Calculated properties

Within r²SCAN, the bcc Mo(110) / 45.5 O atoms per nm² / hcp Ru(0001) junction (listed from the bottom up, matched at 14:15 surface cells, strained by up to 1.4%, each crystal's close-packed rows turned from the last one's by 11°) (remark: an idealized interface; a lower structure may exist) is found to have a σ_Bader(O) of -51.2 e/nm².
diffusion of the Sc self-interstitial along the coincidence interface of Al3Sc(111) with Ti-terminated TiN(111) (1:4 heterointerface supercell, azimuthal angle 0°, misfit strain of -3.4% and -3.4% accommodated in TiN) was studied in GGA-PBEsol (remark: the same calculation in r2SCAN missed its lab check; an idealized interface; a path might leave an antisite behind; may depend on the cell's width; the defect's lowest form includes an antisite, and might come apart), where its minimum migration barrier over directions, relative to the bulk value equals 0.04 eV and its migration barrier in the easiest direction minus the bulk's, plus the segregation energy equals -0.42 eV.
Within harmonic transition-state theory on r2SCAN+rVV10//rev-vdW-DF2, the reaction cyclo[CCHCHCHCH]* → cyclo[CCHCCHCH]* + H* on N-terminated ε-TaN(10-11) (remark: the same calculation in rev-vdW-DF2 missed its lab check on barriers) is found to have a log10 of the rate constant of the forward reaction in s⁻¹ at 200 °C of -4.7, a log10 of the rate constant of the forward reaction in s⁻¹ at 300 °C of -1.6, a log10 of the rate constant of the forward reaction in s⁻¹ at 400 °C of 0.5 and a base-10 logarithm of the per-site reverse rate constant in s⁻¹ at 300 °C and unit coverages of -0.8.
An O atom (bonded to 3 In and 1 Zn; to 2 In and 1 Zn without the defect; 2.45 Å from the defect) at an O vacancy (charge +2; the missing O was bonded to 3 In and 1 Zn; nearest metals In at 2.4 Å, Zn at 2.5 Å, In at 2.6 Å, In at 2.6 Å and In at 3.4 Å) in amorphous In-Ga-Zn oxide (In:Ga:Zn = 2:1:1) was studied in r²SCAN (remark: such values missed their lab check; a learned potential made the glass), where its ¹⁷O quadrupolar coupling constant C_Q equals 2.00 MHz and its asymmetry parameter η of the electric field gradient tensor equals 0.63.
Within GGA-PBEsol, randomly distributed H interstitials in cobalt disilicide (space group No. 225) (defect-to-lattice-site ratio 2.9:100) is found to have a root-mean-square displacement of atoms from their ideal lattice positions of 0.05 angstrom, a largest principal strain against the perfect crystal at equal volume (in any cell, uncertain by up to 2 points) of 0.5 %, an average number of Si neighbors per interstitial atom of 4 and an average number of Co neighbors per interstitial atom of 1.
Within r2SCAN + T-matrix and Boltzmann transport, Ag on Mg's site in MgO (space group Fm-3m) (charge -1, no free-carrier scattering, 1e20 defects/cm³) (remark: this method missed its lab check on dopants that give free carriers; the defect's scattering is probably a little low) is found to have a κ_lat at 300 K with boundary scattering (L = 20 nm) of 16.7 W/(m·K), a κ_lat at 300 K with boundary scattering (L = 100 nm) of 25.5 W/(m·K) and a κ_lat at 300 K with boundary scattering (L = 1000 nm) of 32.7 W/(m·K).
Within rev-vdW-DF2, SiHCl3 adsorbate on the clean (0001) surface of ruthenium (molecular adsorption, coverage 0.99 nm⁻²) (remark: the same calculation in r2SCAN+rVV10 missed its lab check; at best metastable, as a reacted form is lower in r2SCAN+rVV10) is found to have an adsorbate binding energy Eb (more negative = stronger binding) of -0.57 eV.
Within HSE06 ΔSCF on r2SCAN+rVV10 geometries, a Si atom (in Cl4H2NSi2; bonded to 3 Cl and Si) of the adsorbed product of the step O-Si(SiCl3)Cl2* + NH3 → O-Si(SiCl3)Cl(NH2)* + HCl (earlier: Si2Cl6 binds at O-H and loses Cl as HCl; SiCl3 = trichlorosilyl) on (101)-oriented α-cristobalite SiO2 with a single-silanol surface concentration of 4.9 × 10¹⁴ cm⁻² (adsorbate coverage of 0.61 per nm²) (remark: its lab check passed, but had no case like this; the product may have lower forms) is found to have a Si 2p3/2 core ionization energy (relative to the vacuum level of the surface with no adsorbate, calibrated using one experimental peak) of 108.89 eV and a Si 2p3/2 BE shift from the substrate signal of 0.20 eV.
random fcc Ag0.5Au0.5 alloy sheared on (111) by half of 1/6[11-2] (no segregation) was studied in r²SCAN (remark: rough), where its normal displacement across the fault (positive for expansion) equals 0.08 angstrom.
Within r²SCAN, W_Sn in rutile tin(IV) oxide (space group No. 136) (lowest-energy structure taken separately for each charge) (remark: not checked against measurements) is found to have a V_rel (q = +2, EF = VBM) of -4.1 Å3, an Ω_rel for q = +2 with EF at the conduction-band minimum of 13.1 Å3, a gradient of formation energy against tensile biaxial strain, (001) plane, charge +2, p-type limit (EF at VBM) of 61 meV/% and a strain coefficient of the formation energy for uniaxial stress along [100], tension positive, charge state q = +2, EF = VBM of 12 meV/%.
Within r2SCAN + Landauer transport, C at the Σ7 (321)[-111] symmetric tilt grain boundary in fcc Cu (interstitial, 1.05 solute atoms per nm²) (remark: this method missed its lab check on pure metals' clean boundaries; may not be converged) is found to have a RA_doped − RA_clean of 0.116 fΩ m², a Sharvin-corrected specific resistance of 0.272 fΩ m², a mean electron reflection probability of 23.8 % and an area-normalised Landauer conductance, G/A of 0.8729 ×10¹⁵ S/m².
Within CCSD(T)//PBE0-D3(BJ), the gas-phase reaction [Pb(OH)2]2 → 2 Pb(OH)2 (remark: not checked against measurements) is found to have a dissociation enthalpy ΔH at 298 K of 167.6 kJ/mol.